Calculated properties

[r2SCAN] NbPd6In [P4/mmm]: real part of the dielectric constant at a wavelength of 633 nm = 7.9, imaginary part of the relative permittivity at 633 nm = 41
[r2SCAN] ScZr2AuN [P4/mmm]: real part of the dielectric constant at a wavelength of 633 nm = 9.1, imaginary part of the relative permittivity at 633 nm = 21
[r²SCAN+rVV10] La4RhTe2Se [P2/m]: real part of the dielectric constant at a wavelength of 633 nm = 5.9, imaginary part of the relative permittivity at 633 nm = 6.4
[r2SCAN] Hf3NiCu2Al3 [P-62m]: real part of the dielectric constant at a wavelength of 633 nm = 1.7, imaginary part of the relative permittivity at 633 nm = 21
[r2SCAN] Sc2RuGe [P4/mmm]: real part of the dielectric constant at a wavelength of 633 nm = 0.00, imaginary part of the relative permittivity at 633 nm = 20
[r2SCAN] YTaGa [P4/nmm]: real part of the dielectric constant at a wavelength of 633 nm = -2.5, imaginary part of the relative permittivity at 633 nm = 19
[r2SCAN] PrNiGe3 [Cmmm]: real part of the dielectric constant at a wavelength of 633 nm = 1.4, imaginary part of the relative permittivity at 633 nm = 21
[r2SCAN] Pd3Cu2Au4 [C2/m]: real part of the dielectric constant at a wavelength of 633 nm = -8.1, imaginary part of the relative permittivity at 633 nm = 16
[r2SCAN] Th3Ni4Si4 [Immm]: real part of the dielectric constant at a wavelength of 633 nm = 4.7, imaginary part of the relative permittivity at 633 nm = 17
[r2SCAN] Hf2PtAu3 [P4mm]: real part of the dielectric constant at a wavelength of 633 nm = 14, imaginary part of the relative permittivity at 633 nm = 13
[r2SCAN] YPdSn [Pnma]: real part of the dielectric constant at a wavelength of 633 nm = 0.86, imaginary part of the relative permittivity at 633 nm = 14
[r2SCAN] Y4CuSe2S [P2/m]: real part of the dielectric constant at a wavelength of 633 nm = -0.75, imaginary part of the relative permittivity at 633 nm = 7.1